AgSbCl4 (C2/m) by PBE+D3(BJ) (remark: doubtful) → mean electron effective mass 0.78 electron masses
monoclinic scandium copper indium oxide ScCu2InO4 (C2/m), -1% biaxial strain parallel to (001) by PBE → mean electron effective mass 0.52 electron masses
GaAl2B3N6 (P3m1), +4.5% shear strain between [11-20] and [1-100] by PBEsol → mean electron effective mass 0.59 electron masses
K2AuScCl6 (Fm-3m) by r2SCAN → mean electron effective mass 0.51 electron masses
tetragonal gallium aluminum fluoride GaAl2F9 (P4/mmm) by mBJ → mean electron effective mass 0.77 electron masses
InLiH2F2 (R3m), at 8 GPa by PBEsol → mean electron effective mass 0.46 electron masses
rhombohedral indium gallium aluminum nitride InGa3Al2N6 (R3) by LDA → mean electron effective mass 0.20 electron masses
cubic potassium iodide KI (Pm-3m) by r2SCAN → mean electron effective mass 0.30 electron masses [experiment: KI (Fm-3m): electron mass = 0.4 m_e (band mass, cyclotron resonance)]